Simulation summary

Calculations on CaV3O8 (space group #12) with r²SCAN+U yield a surface oxygen vacancy formation energy of 1.87 eV.
Calculations on TaVO5 (space group Pnma) with DFT (r2SCAN) yield a surface oxygen vacancy formation energy of 3.61 eV.
Calculations on nickel(II) metavanadate (NiV2O6) (space group #12) (element: O) with r²SCAN+U yield a surface oxygen vacancy formation energy of 3.82 eV.
Calculations on Cs2CaV2O7 (space group #14) with r²SCAN+U yield a surface oxygen vacancy formation energy of 4.24 eV.
With DFT (r2SCAN), we obtain for LiTa3O8 (space group C2/c) a surface oxygen vacancy formation energy of 5.52 eV.
Calculations on CaCo2O4 (space group #59) with r²SCAN+U yield a surface oxygen vacancy formation energy of 2.08 eV.
Calculations on CaCo3V4O12 (space group P1) with r²SCAN+U yield a surface oxygen vacancy formation energy of 2.82 eV.